Simulation summary

formula	space group	system	functional	result
ScCo2Sb	Fm-3m	-	PBE	ΔEf -0.40 eV per atom
Na4HgZnIn2	P-4m2, #115	non-spin-polarized	r²SCAN	mean atomic volume 22.9 Å³/atom